1. Ga$_{5}$AlN$_{3}$Sb$_{3}$ [Cm], (010) face, d$_{slab}$ = 11.1 Å: r2SCAN+D3(BJ)+SOC electron affinity 3.89 eV
2. PtSe$_{2}$Br$_{2}$ [C2/m], two-dimensional crystal, 1 ML: optB88-vdW electron affinity 5.35 eV
3. Ni$_{2}$PtF$_{8}$, (001)-oriented film, approximately 8 Å thick, indexed in the unit cell of the ordered structure: HSE06 (remark: not the ground state) electron affinity 5.18 eV
4. InBN$_{2}$ [I$\bar{4}$2d], (110) face, d$_{slab}$ = 6.3 Å: HSEsol electron affinity 3.81 eV
5. CdHg$_{4}$SeTe$_{4}$ [Imm2], (010) face, d$_{slab}$ = 9.1 Å: HISS electron affinity 4.15 eV
6. BiAs$_{3}$Se$_{6}$ [P2$_{1}$/m], (100) face, d$_{slab}$ = 21.9 Å: EV93 electron affinity 4.32 eV
7. KH$_{2}$N [P2$_{1}$2$_{1}$2], (010) face, d$_{slab}$ = 10.5 Å: PBEsol electron affinity 1.07 eV
8. tricalcium aluminate [I4/mmm], (101) face, d$_{slab}$ = 3.6 Å: LDA electron affinity 2.66 eV